Calculated properties

r2SCAN predicts that a solid solution of 30 mol% WS₂ in MoS₂, Nb-doped at a level of 10^20.7 cm⁻³, grown under hydrogen (10^−4 bar, 800 °C, anion share 0.75) and thermally annealed at 675 °C (remark: hydrogen from H2 or its compound with the anion, whichever gives it the lower chemical potential) has a log10 hole carrier concentration (cm-3) of 20.70, an acceptor ionization energy EA of 0.102 eV and a supersaturation of the dopant of 0.0355 eV. DFT-PBE gives Cs2 Ga4 Li1 Pt3 (I4/mmm) an atomic volume of 29.9 Å³ per atom.